Mg₄Pd₃Cd (space group R3̄m, rhombohedral), on the lattice of Mg4Pd3Zn / LAK / density of electronic states g(E) within roughly 0.2 eV on either side of the Fermi level 0.341 states/eV per atom